DFT-r2SCAN run on monoclinic Ir2 Mg2 Si1 (C2/c) finished: D(EF) with spin-orbit interaction = 0.16 per eV per atom, cohesive energy with SOC = 4.79 eV/atom
DFT-r2SCAN run on tetragonal Ruddlesden-Popper Sr3Hf2O7 (I4/mmm) finished: principal EFG component Vzz at the Hf site = -0.089 ×10²¹ V/m², EFG asymmetry parameter η at the Hf site = 0.00, absolute value of the nuclear quadrupole coupling constant of hafnium = 7.26 MHz, highest Hf NQR frequency = 1.56 MHz
DFT-r2SCAN run on CaLaCo4As4 (P4/mmm) finished: closest Co–As contact distance = 2.32 Å, closest Ca–As contact distance = 3.16 Å, closest La–As contact distance = 3.23 Å
DFT-r2SCAN run on YFeC2 (Amm2) finished: g(EF) = 0.037 per eV per atom
DFT-r2SCAN run on D019 TiCo₃ finished: ρλ product along the least favorable axis = 16.0 ×10⁻¹⁶ Ω m², spin polarization of the current = 6 %
DFT-HSE06 run on Ni3Pt2 (R-3m) finished: calculated E_gap = 0.00 eV
DFT-r2SCAN run on hexagonal Cu1 Pb1 Tm1 (P6₃mc) finished: ε″ (interband, 3 eV) = 14, ε″ (interband, 5 eV) = 9.6
DFT-r2SCAN run on orthorhombic Mo13 Ta3 (Amm2) finished: occupation n_5d per Ta atom = 3.9, occupied Ta 5d band centre relative to EF = -2.57 eV, occupation n_4d per Mo atom = 5.2, occupied Mo 4d band centre relative to EF = -2.71 eV
r2SCAN+SOC run on Fe2CoSn3 (Cmmm) finished: magnetocrystalline anisotropy constant = 0.71 MJ/m³, magnetic anisotropy energy (MAE) = 0.16 meV per magnetic atom, μ₀H_K = 2.5 T, dimensionless magnetic hardness (κ) = 1.33, theoretical (BH)_max = 101 kJ/m³, magnetization due to electron spin = 0.71 T
DFT-r2SCAN run on MgZrSn (Pnma) finished: enthalpy of formation = -0.38 eV/atom
r2SCAN+rVV10 run on triclinic Br10 Fe1 Y6 (P1̄) finished: energy above the convex hull = 0.0 meV/atom, cohesive energy = 4.42 eV/atom, calculated density = 4.51 g cm⁻³
r2SCAN+rVV10 run on monoclinic Ge1 In2 Se4 (C2/m) finished: bulk-to-shear modulus ratio = 2.13, longitudinal wave speed cL = 3.79 km/s, sound velocity vT (shear mode) = 2.04 km/s, average elastic wave velocity vm = 2.28 km/s, Debye temperature TD = 232 K, minimum lattice thermal conductivity = 0.51 W m⁻¹ K⁻¹
DFT-r2SCAN run on hexagonal C2 In1 S1 V4 (P6̄m2) finished: intensity reflection coefficient at 450 nm = 51 %, intensity reflection coefficient at 550 nm = 48 %, intensity reflection coefficient at 633 nm = 52 %, intensity reflection coefficient at 650 nm = 52 %
DFT-r2SCAN run on Ba3Pd2Sn4 (C2/m) finished: volume-normalized absorption cross section of a small nanosphere in water (400–700 nm) = 20 μm²/μm³, volume-normalized absorption cross section of a small nanosphere in water (700–1350 nm) = 7.1 μm²/μm³
r2SCAN+rVV10 run on monoclinic Ca3 In1 P1 (C2/m) finished: Ca 3d PDOS at EF (states/eV/Ca atom) = 0.20, In 5s PDOS at EF (states/eV/In atom) = 0.021, In 5p PDOS at EF (states/eV/In atom) = 0.68, P 3p PDOS at EF (states/eV/P atom) = 0.048
DFT-r2SCAN run on monoclinic Er1 Na3 O8 V2 (P2₁/c) finished: electron effective mass along a = 2.1 m0, conduction-band effective mass along b = 2.2 m0, effective mass of electrons along the ab-plane normal = 4.2 m0